DFT results

* SrNbO₃ [R3̄c, rhombohedral]: hybrid DFT (HSE06) mean density of states in a window of roughly ±0.4 eV centred on EF 0.222 states/eV per atom
* YZnNiGe₂ [F222, orthorhombic]: DFT (r2SCAN) mean density of states in a window of roughly ±0.4 eV centred on EF 0.232 states/eV per atom
* Hf₃ScTi₄P₄ [I4mm, tetragonal]: r²SCAN+SOC mean density of states in a window of roughly ±0.4 eV centred on EF 0.512 states/eV per atom, formation energy referenced to the P4/nmm phases of ScTiP and HfTiP -3.522 meV atom⁻¹
* LaCoPt₂Al₂ [Cccm, orthorhombic]: DFT (r2SCAN) (remark: doubtful) mean density of states in a window of roughly ±0.4 eV centred on EF 0.436 states/eV per atom
* CuGaTe2 [Cm]: DFT (LDA) mean density of states in a window of roughly ±0.4 eV centred on EF 0.200 states/eV per atom
* Y2InSc3O6 [C2/m]: DFT (r2SCAN) mean density of states in a window of roughly ±0.4 eV centred on EF 0.320 states/eV per atom, maximum zone-centre vibrational frequency of the computational cell 634.1 cm^-1, formation energy referenced to the R3̄m phases of YScO₂ and InScO₂ 23.48 meV atom⁻¹
* Mg₂Pd₃Si [R3̄m, rhombohedral]: WC mean density of states in a window of roughly ±0.4 eV centred on EF 0.263 states/eV per atom
* CTiV [P3m1, trigonal], 1 + 1 superlattice: TM mean density of states in a window of roughly ±0.4 eV centred on EF 0.834 states/eV per atom
* MgZn₃Zr₄Rh₄ [I4mm, tetragonal], -2.4% uniaxial strain along [001], other dimensions held: MS0 mean density of states in a window of roughly ±0.4 eV centred on EF 0.608 states/eV per atom
* La3In2 [Immm]: hybrid DFT (HSE06) mean density of states in a window of roughly ±0.4 eV centred on EF 0.720 states/eV per atom
* Cr8MgGa [P-1]: MGGAC mean density of states in a window of roughly ±0.4 eV centred on EF 0.729 states/eV per atom
* La₃YSc₄Sb₄ [I4mm, tetragonal], +1.8% shear strain between [001] and [100]: rev-vdW-DF2 mean density of states in a window of roughly ±0.4 eV centred on EF 1.186 states/eV per atom
* CrNb₂CN₂ [Immm, orthorhombic]: r²SCAN+rVV10 mean density of states in a window of roughly ±0.4 eV centred on EF 0.399 states/eV per atom, maximum local spin moment 2.438 μB
* Sr6Ag3AlSn2 [C2], +2% uniaxial strain along [001], other dimensions held: DFT (r2SCAN) mean density of states in a window of roughly ±0.4 eV centred on EF 0.640 states/eV per atom, ΔE vs. the undeformed cell 2.413 meV atom⁻¹, σ (uniaxial, tension positive) 1.103 GPa
* Sr₂Ni₃AuZn₄ [Amm2, orthorhombic]: hybrid DFT (HSE06) mean density of states in a window of roughly ±0.4 eV centred on EF 0.369 states/eV per atom, maximum zone-centre vibrational frequency of the computational cell 202.5 cm^-1
* FeMn4 [I4/m], at 8 GPa: hybrid DFT (HSE06) (remark: doubtful: the run may have ended in a false, metastable or unconverged electronic or spin state) mean density of states in a window of roughly ±0.4 eV centred on EF 0.545 states/eV per atom, maximum local spin moment 4.224 μB
* HfScB₄ [P6/mmm, hexagonal], 2 + 2 superlattice: DFT (PBEsol) mean density of states in a window of roughly ±0.4 eV centred on EF 0.202 states/eV per atom
* YPdHgGe₂ [F222, orthorhombic]: DFT (r2SCAN) mean density of states in a window of roughly ±0.4 eV centred on EF 0.252 states/eV per atom, maximum zone-centre vibrational frequency of the computational cell 275.7 cm^-1
* Nb₃Mo₂Co [P4/mmm, tetragonal]: vdW-DF-cx mean density of states in a window of roughly ±0.4 eV centred on EF 0.932 states/eV per atom
* FeTaTeSe₂ [Pm, monoclinic]: r²SCAN+D3(BJ) (remark: not the ground state) mean density of states in a window of roughly ±0.4 eV centred on EF 0.338 states/eV per atom, spin polarization P close to the Fermi level -52.91 %, maximum zone-centre vibrational frequency of the computational cell 305.5 cm^-1, maximum local spin moment 3.005 μB, formation energy referenced to the P21/m phases of FeTaTe₃ and FeTaSe₃ 5.500 meV atom⁻¹
* Co₄Ni₄AsP₃ [I4mm, tetragonal], at 2.5 GPa: DFT (r2SCAN) mean density of states in a window of roughly ±0.4 eV centred on EF 0.348 states/eV per atom
* Ti₂CoRuPt₂Al₂ [C222, orthorhombic]: TM mean density of states in a window of roughly ±0.4 eV centred on EF 0.485 states/eV per atom, spin polarization P close to the Fermi level 6.25 %, maximum local spin moment 1.286 μB
* Y₆AlCr₂N₃ [C2/m, monoclinic]: DFT (r2SCAN) (remark: not the ground state) mean density of states in a window of roughly ±0.4 eV centred on EF 0.484 states/eV per atom, spin polarization P close to the Fermi level 7.43 %, maximum zone-centre vibrational frequency of the computational cell 414.7 cm^-1, maximum local spin moment 4.181 μB, formation energy referenced to the R3̄m phases of Y₂CrN and Y₂AlN -13.04 meV atom⁻¹
* Fe₂Sb [P4/nmm, tetragonal]: r²SCAN+rVV10 mean density of states in a window of roughly ±0.4 eV centred on EF 0.479 states/eV per atom, spin polarization P close to the Fermi level -27.40 %, maximum local spin moment 2.898 μB